First-principles data

Crystal & Method & Remark & Result \\
\hline
Ti(CH$_2$) adsorbed on the Al-terminated Al$_3$Ti(110) surface & rev-vdW-DF2 & the program warned about an electronic state & shortest adsorbate-surface Ti-Ti bond length 2.39 angstrom; smallest bond length between Ti of the adsorbate and Al of the surface 2.73 angstrom; smallest bond length between C of the adsorbate and Al of the surface 2.11 angstrom; length of the Ti–C bond in the adsorbed state 2.10 angstrom; length of the Ti–H bond in the adsorbed state 2.07 angstrom; longest C–H bond in the adsorbed species 1.13 angstrom \\
TiCl$_4$ adsorbed on the Al-terminated (110) surface of γ-TiAl & rev-vdW-DF2 & - & shortest adsorbate-surface Ti-Ti bond length 2.77 angstrom; smallest bond length between Ti of the adsorbate and Al of the surface 2.95 angstrom; smallest bond length between Cl of the adsorbate and Al of the surface 2.34 angstrom; length of the Ti–Cl bond in the adsorbed state 2.44 angstrom \\